Calculated properties

Calculations on the point defect Si$_{P}$ in Li3 P1 S4 (space group Fmm2, orthorhombic) (at a (110) biaxial strain of -0.75% (ordered structure's axes), site fraction 1/4) with DFT-r2SCAN yield a net spin moment of the cell of 0.934 μB and a largest spin moment on one atom of 0.098 μB.
Calculations on an O4 Si1 Zr1(1 0 0) slab (space group I$\bar{4}$m2, tetragonal) (3.7 Å thick film) with DFT-r2SCAN yield an electron affinity of 3.33 eV.
With MACE-MPA-0+D3(BJ) (machine-learned potential), we obtain for a rutile SnO$_{2}$(1 0 0) slab (4.8 Å thick film) a surface energy of 1.41 J/m2.
With DFT-PBEsol, we obtain for the point defect Cr$_{Ti}$ in NiAs-type TiAs (biaxial ε$_{∥}$ = -0.8% on (0001), doping level 1/18) a substitution energy of 1.79 eV.